Formula; Case; Theory; Result
beta-Si₃N₄; Mgᵢ defect; r2SCAN; distance between Mg and its nearest neighbor N in the 0 charge state 2.06 Å
AlN; Mgᵢ defect; r2SCAN; "distance between Mg and its nearest neighbor N in the +2 charge state 2.01 Å; distance between Mg and its nearest neighbor N in the 0 charge state 1.99 Å"